an isolated slab with 6 metal-atom layers built from bulk P21/c HfO₂ in the (1̄11) orientation (adsorbate-free, 2 In substituted for Hf and 1 O removed per 44 Å² cell, In one cation layer below the outermost) was studied in PBEsol on r2SCAN+rVV10 geometries (remark: not checked against measurements), where its solution energy (taking up bixbyite In2O3 and giving off monoclinic HfO2) equals 0.967 eV per In and its change in vacuum-level discontinuity on dopant incorporation (surface near the dopants minus remote surface) equals 0.07 eV.